Computed values

hexagonal MnFeAs in P-62m by DFT-PBE (remark: doubtful) => mean density of states in a window of roughly ±0.2 eV centred on EF 0.433 states/eV per atom, DOS spin polarization near EF -28.56 %
CoTiF6 in Fm-3m by DFT (r2SCAN) (remark: not the ground state; doubtful: the cell's symmetry or starting geometry may have kept it from a lower structure) => mean density of states in a window of roughly ±0.2 eV centred on EF 0.843 states/eV per atom, DOS spin polarization near EF -100 %
WReSe4, sheet by DFT-PBEsol => mean density of states in a window of roughly ±0.2 eV centred on EF 0.238 states/eV per atom
hcp Cu in P6_3/mmc by DFT (r2SCAN) => mean density of states in a window of roughly ±0.2 eV centred on EF 0.311 states/eV per atom, mean Fermi speed 10.01 10⁵ m/s, structural energy difference ΔE relative to the fcc phase 8.73 meV per atom
RuNiCuAl in P4mm, -1% uniaxial strain along [001] by WC => mean density of states in a window of roughly ±0.2 eV centred on EF 0.995 states/eV per atom, mean Fermi speed 2.582 10⁵ m/s, strain energy per atom 0.568 meV per atom, uniaxial stress (tension positive) -1.371 GPa
AlBNP in P3m1, on the lattice of GaBNP by optB88-vdW => mean density of states in a window of roughly ±0.2 eV centred on EF 0.137 states/eV per atom
Zr5Al2C3 in R-3m by DFT-PBEsol => mean density of states in a window of roughly ±0.2 eV centred on EF 0.300 states/eV per atom, polycrystalline shear modulus in the Voigt-Reuss-Hill approximation 104.9 GPa, E_Hill 252.8 GPa, elastic stiffness c11 302.6 GPa, elastic stiffness c12 74.07 GPa, elastic stiffness c13 71.62 GPa
Ta2W2MoN5 in C2, at 2 GPa by DFT-PBEsol => mean density of states in a window of roughly ±0.2 eV centred on EF 0.404 states/eV per atom
trigonal Co3Ni4Cu3 in P3m1, -3% biaxial strain in the (0001) plane, other dimensions held by vdW-DF => mean density of states in a window of roughly ±0.2 eV centred on EF 0.874 states/eV per atom, DOS spin polarization near EF -57.11 %, largest on-site spin moment 1.560 μB
rutile VO2 in P42/mnm, -1.2% uniaxial strain along [001] by DFT (LDA) => mean density of states in a window of roughly ±0.2 eV centred on EF 0.656 states/eV per atom, DOS spin polarization near EF 51.75 %, largest on-site spin moment 0.698 μB
rhombohedral Nb2CO in R-3m, -1% uniaxial strain along [1-100] by DFT-PBE => mean density of states in a window of roughly ±0.2 eV centred on EF 0.289 states/eV per atom, mean Fermi speed 7.340 10⁵ m/s
ZrMo2S6, nanosheet, on the lattice of ZrSn2S6 by r2SCAN+rVV10 => mean density of states in a window of roughly ±0.2 eV centred on EF 0.383 states/eV per atom
LiYAgP2 in Pmmm, +2% uniaxial strain along [010] by DFT-PBEsol => mean density of states in a window of roughly ±0.2 eV centred on EF 0.362 states/eV per atom, strain energy per atom 2.536 meV per atom, uniaxial stress (tension positive) 2.665 GPa
Hg3Sb2 in Pn-3m by DFT-PBEsol (remark: doubtful) => mean density of states in a window of roughly ±0.2 eV centred on EF 0.449 states/eV per atom
tetragonal HfCoNiSi2 in I-4m2 by DFT-PBE => mean density of states in a window of roughly ±0.2 eV centred on EF 0.750 states/eV per atom
WMoN2 in Pmm2, +1.5% uniaxial strain along [100], other dimensions held by DFT (LDA) => mean density of states in a window of roughly ±0.2 eV centred on EF 0.512 states/eV per atom, mean Fermi speed 5.592 10⁵ m/s, strain energy per atom 4.808 meV per atom, uniaxial stress (tension positive) 10.04 GPa